DFT results

Crystal	Space group	Functional	Remark	Result
Sn(NH3)2F4	P21/c	r²SCAN+rVV10	-	elastic constant (C46) -4.8 GPa
MgNiP	Pnma, #62	r2SCAN	-	elastic constant (C11) 220 GPa; elastic constant (C12) 61.1 GPa; elastic constant (C13) 75.2 GPa; elastic constant (C22) 235 GPa; elastic constant (C23) 106 GPa; elastic constant (C33) 219 GPa
Zr3Pd4Si4	Immm, #71	r2SCAN	-	elastic constant (C11) 275 GPa; elastic constant (C12) 129 GPa; elastic constant (C13) 114 GPa; elastic constant (C22) 280 GPa; elastic constant (C23) 104 GPa; elastic constant (C33) 322 GPa
Sr(H2SO4)(HSO4)2	P-1, #2	r²SCAN+rVV10	-	elastic constant (C45) -5.1 GPa; elastic constant (C46) 3.1 GPa; elastic constant (C56) -3.3 GPa
BaLa3Ir	C2/m	r2SCAN	-	elastic constant (C46) -1.5 GPa
C20H12N2O2	P-1, #2	r²SCAN+rVV10	-	elastic constant (C44) 4.2 GPa; elastic constant (C55) 8.6 GPa; elastic constant (C66) 9.6 GPa; elastic constant (C14) -0.4 GPa; elastic constant (C15) 1.1 GPa; elastic constant (C16) -0.3 GPa
La4InC	Cmcm	r2SCAN	elastically unstable	elastic constant (C11) 99.8 GPa; elastic constant (C12) 26.0 GPa; elastic constant (C13) 18.2 GPa; elastic constant (C22) 37.4 GPa; elastic constant (C23) 10.6 GPa; elastic constant (C33) 83.8 GPa
Zr2AgN	Cmcm, #63	r2SCAN	-	elastic constant (C44) 83.6 GPa; elastic constant (C55) 87.0 GPa; elastic constant (C66) 31.1 GPa
Ti3TaMn	C2/m, #12	r2SCAN	-	elastic constant (C11) 234 GPa; elastic constant (C12) 101 GPa; elastic constant (C13) 118 GPa; elastic constant (C22) 283 GPa; elastic constant (C23) 96.2 GPa; elastic constant (C33) 235 GPa
LaNiIn5	P4/mmm, #123	r2SCAN	-	elastic constant (C11) 117 GPa; elastic constant (C12) 40.3 GPa; elastic constant (C13) 40.6 GPa; elastic constant (C33) 117 GPa; elastic constant (C44) 21.3 GPa; elastic constant (C66) 42.9 GPa
MnNi5Te	P4/mmm, #123	r2SCAN	-	elastic constant (C11) 189 GPa; elastic constant (C12) 106 GPa; elastic constant (C13) 115 GPa; elastic constant (C33) 210 GPa; elastic constant (C44) 81.7 GPa; elastic constant (C66) 90.5 GPa
γ-Ni31Si12	-	r2SCAN	-	elastic constant (C11) 340 GPa; elastic constant (C12) 182 GPa; elastic constant (C13) 158 GPa; elastic constant (C33) 333 GPa; elastic constant (C44) 65.8 GPa; elastic constant (C14) -2.0 GPa
ZnC4N2H4I2	P2_1/m, #11	r²SCAN+rVV10	-	elastic constant (C46) -1.1 GPa
NbVMn	Imma, #74	r2SCAN	-	elastic constant (C44) 77.2 GPa; elastic constant (C55) 79.9 GPa; elastic constant (C66) 89.5 GPa
Ca3NiAg	P2_1/m, #11	r2SCAN	-	elastic constant (C46) 1.9 GPa
ThTl3	Pm-3m	r2SCAN	-	elastic constant (C11) 91.5 GPa; elastic constant (C12) 53.1 GPa; elastic constant (C44) 32.5 GPa
C14H8Se2	P2_1/c, #14	r²SCAN+rVV10	-	elastic constant (C44) 9.3 GPa; elastic constant (C55) 3.9 GPa; elastic constant (C66) 8.6 GPa; elastic constant (C15) 6.5 GPa; elastic constant (C25) -0.8 GPa; elastic constant (C35) -1.4 GPa
Ba2SrYS4	P2/m, #10	r²SCAN+rVV10	-	elastic constant (C11) 103 GPa; elastic constant (C12) 30.0 GPa; elastic constant (C13) 43.6 GPa; elastic constant (C22) 102 GPa; elastic constant (C23) 45.0 GPa; elastic constant (C33) 99.9 GPa
ZnIn3AsTe4	P1, #1	r²SCAN+rVV10	-	elastic constant (C11) 49.6 GPa; elastic constant (C12) 27.6 GPa; elastic constant (C13) 26.1 GPa; elastic constant (C22) 63.0 GPa; elastic constant (C23) 17.4 GPa; elastic constant (C33) 60.2 GPa
Sc4Ni2RhZn	R-3m, #166	r2SCAN	-	elastic constant (C11) 176 GPa; elastic constant (C12) 83.3 GPa; elastic constant (C13) 78.3 GPa; elastic constant (C33) 178 GPa; elastic constant (C44) 51.9 GPa; elastic constant (C14) -0.2 GPa
Ni5Ir	C2/m, #12	r2SCAN	-	elastic constant (C44) 139 GPa; elastic constant (C55) 93.6 GPa; elastic constant (C66) 139 GPa; elastic constant (C15) 34.0 GPa; elastic constant (C25) 1.5 GPa; elastic constant (C35) -42.7 GPa
ordered Hf0.5Ti0.5Ru	P4/mmm, #123	r2SCAN	-	elastic constant (C11) 422 GPa; elastic constant (C12) 108 GPa; elastic constant (C13) 118 GPa; elastic constant (C33) 423 GPa; elastic constant (C44) 86.5 GPa; elastic constant (C66) 86.4 GPa
WNi9Al2	P4/mmm, #123	r2SCAN	-	elastic constant (C11) 319 GPa; elastic constant (C12) 171 GPa; elastic constant (C13) 180 GPa; elastic constant (C33) 297 GPa; elastic constant (C44) 154 GPa; elastic constant (C66) 150 GPa
ZrIr	Cmcm, #63	r2SCAN	-	elastic constant (C44) 102 GPa; elastic constant (C55) 90.8 GPa; elastic constant (C66) 55.0 GPa
SiAsS	P-1, #2	r²SCAN+rVV10	-	elastic constant (C24) 3.9 GPa; elastic constant (C25) -0.2 GPa; elastic constant (C26) -0.6 GPa; elastic constant (C34) 0.0 GPa; elastic constant (C35) 3.1 GPa; elastic constant (C36) 0.3 GPa
CdRhF6	R-3, #148	r2SCAN	-	elastic constant (C15) 5.5 GPa
Sc4GeAsSe2	P2/m	r2SCAN	-	elastic constant (C46) 14.8 GPa
layered lithium cobaltate	-	r²SCAN+U	-	elastic constant (C11) 406 GPa; elastic constant (C12) 106 GPa; elastic constant (C13) 65.7 GPa; elastic constant (C33) 246 GPa; elastic constant (C44) 69.0 GPa; elastic constant (C14) -4.0 GPa
La3Mg7Sn4	C2/m, #12	r2SCAN	-	elastic constant (C44) 46.2 GPa; elastic constant (C55) 24.6 GPa; elastic constant (C66) 40.9 GPa; elastic constant (C15) -5.2 GPa; elastic constant (C25) 1.7 GPa; elastic constant (C35) -0.3 GPa
CdSnAsP	R3m, #160	r²SCAN+rVV10	-	elastic constant (C11) 102 GPa; elastic constant (C12) 50.4 GPa; elastic constant (C13) 30.0 GPa; elastic constant (C33) 96.8 GPa; elastic constant (C44) 18.0 GPa; elastic constant (C14) -6.1 GPa
Ca2CrNbO6	P2_1/c, #14	r²SCAN+U	-	elastic constant (C46) -0.8 GPa
V14MoAl	P4/mmm, #123	r2SCAN	-	elastic constant (C11) 228 GPa; elastic constant (C12) 93.7 GPa; elastic constant (C13) 106 GPa; elastic constant (C33) 240 GPa; elastic constant (C44) 26.6 GPa; elastic constant (C66) 19.0 GPa